| Crystal | Symmetry | System | Method | Remark | Highest-frequency Γ mode without LO–TO splitting [cm⁻¹] |
|---|---|---|---|---|---|
| Al3Cu5 | Cmmm | - | DFT-PBEsol | without LO-TO splitting | 351 |
| AsBi3Nb3Ta | Pmm2 | uniaxial strain ε = -1.2% along [010] | DFT-PBEsol | without LO-TO splitting | 238 |